{"formula": "Nb6MoRh", "sg": "I4/mmm", "xc": "r2SCAN", "volume-normalised absorption cross-section of a small spherical particle in water over 400–700 nm [μm²/μm³]": 11, "volume-normalised absorption cross-section of a small spherical particle in water over 700–1350 nm [μm²/μm³]": 3.1}
{"formula": "calcium copper silicide (Ca₃Cu₂Si₃)", "sg": "Cmcm", "xc": "r2SCAN", "volume-normalised absorption cross-section of a small spherical particle in water over 400–700 nm [μm²/μm³]": 21, "volume-normalised absorption cross-section of a small spherical particle in water over 700–1350 nm [μm²/μm³]": 7.5}
{"formula": "yttrium rhodium sulfide (Y₆RhS₅)", "sg": "C2/m", "xc": "r2SCAN", "volume-normalised absorption cross-section of a small spherical particle in water over 400–700 nm [μm²/μm³]": 26, "volume-normalised absorption cross-section of a small spherical particle in water over 700–1350 nm [μm²/μm³]": 8.7}
{"formula": "palladium boride (Pd₃B)", "sg": "P6₃22", "xc": "r2SCAN", "volume-normalised absorption cross-section of a small spherical particle in water over 400–700 nm [μm²/μm³]": 21, "volume-normalised absorption cross-section of a small spherical particle in water over 700–1350 nm [μm²/μm³]": 5.2}
{"formula": "Ti₂Co₂Au intermetallic", "sg": "P4/mbm", "xc": "r2SCAN", "volume-normalised absorption cross-section of a small spherical particle in water over 400–700 nm [μm²/μm³]": 9.2, "volume-normalised absorption cross-section of a small spherical particle in water over 700–1350 nm [μm²/μm³]": 4.3}
{"formula": "silver titanium sulfide (AgTiS₂)", "sg": "P6₃/mmc", "xc": "r2SCAN", "volume-normalised absorption cross-section of a small spherical particle in water over 400–700 nm [μm²/μm³]": 17, "volume-normalised absorption cross-section of a small spherical particle in water over 700–1350 nm [μm²/μm³]": 12}
{"formula": "Hf₆CuAl₂ intermetallic", "sg": "P6̄2m", "xc": "r2SCAN", "volume-normalised absorption cross-section of a small spherical particle in water over 400–700 nm [μm²/μm³]": 16, "volume-normalised absorption cross-section of a small spherical particle in water over 700–1350 nm [μm²/μm³]": 5.4}
{"formula": "zirconium copper nitride (Zr₂CuN)", "sg": "Cmcm", "xc": "r2SCAN", "volume-normalised absorption cross-section of a small spherical particle in water over 400–700 nm [μm²/μm³]": 18, "volume-normalised absorption cross-section of a small spherical particle in water over 700–1350 nm [μm²/μm³]": 4.6}
{"formula": "Sr₃Ni₃Ga₄ intermetallic", "sg": "R3m", "xc": "r2SCAN", "volume-normalised absorption cross-section of a small spherical particle in water over 400–700 nm [μm²/μm³]": 23, "volume-normalised absorption cross-section of a small spherical particle in water over 700–1350 nm [μm²/μm³]": 5.4}
{"formula": "copper gold fluoride (CuAuF₄)", "sg": "I4/mcm", "xc": "r2SCAN", "volume-normalised absorption cross-section of a small spherical particle in water over 400–700 nm [μm²/μm³]": 8.9, "volume-normalised absorption cross-section of a small spherical particle in water over 700–1350 nm [μm²/μm³]": 16}
{"formula": "ordered ZrIn₀.₈Ga₀.₂", "sg": "P4/mmm", "xc": "r2SCAN", "volume-normalised absorption cross-section of a small spherical particle in water over 400–700 nm [μm²/μm³]": 14, "volume-normalised absorption cross-section of a small spherical particle in water over 700–1350 nm [μm²/μm³]": 6.4}
{"formula": "tantalum vanadium boride (TaVB₂)", "sg": "Amm2", "xc": "r2SCAN", "volume-normalised absorption cross-section of a small spherical particle in water over 400–700 nm [μm²/μm³]": 14, "volume-normalised absorption cross-section of a small spherical particle in water over 700–1350 nm [μm²/μm³]": 4.5}